DFT results

## aqueous cleavage of the Si-Si bond of Si(SiH3)(PH2)(OH)-SiH3 (a cluster model of silicon with phosphorus) by HF2⁻, associative attack at 1 molar etchant, with 3 more water molecules included explicitly
r²SCAN-D4/SMD//B3LYP-D4 results
remark: this method missed its lab check
ΔG‡ at 25 °C (maximum rise in G from the reactants or any prior minimum): 73.3 kJ/mol
log10(k<sub>Eyring</sub>/s⁻¹) per bond at 25 °C with 1 mol/L etchant: -0.1

## the aqueous cleavage of the Si-O bond of Si(OCH3)2(CH=CH2)-OCH3 by acid hydrolysis with H3O⁺, 3 further explicit waters, etchant at 1 mol/L, associative path
ωB97M-V/SMD//B3LYP-D4 results
remark: this method missed its lab check; probably too high, as the hydronium must stay beside the bond
ΔG‡ at 25 °C (maximum rise in G from the reactants or any prior minimum): 76.9 kJ/mol
log10(k<sub>Eyring</sub>/s⁻¹) per bond at 25 °C with 1 mol/L etchant: -0.7
log k<sub>2</sub> (Eyring, per bond, k<sub>2</sub> in M⁻¹ s⁻¹, 25 °C, infinite dilution): -0.7